r2SCAN predicts that Sc11Ga4Al9 [Cmmm] has a Drude plasma energy ħΩ_p of 2.08 eV, a root mean square (RMS) electron velocity on the Fermi surface of 2.96 ×10⁵ m/s, a λ × ρ0 of 39.4 ×10⁻¹⁶ Ω m², an ωp,min of 1.20 eV, a ħω_p (max) of 3.11 eV and a resistivity × MFP along the best axis of 20.6 ×10⁻¹⁶ Ω m².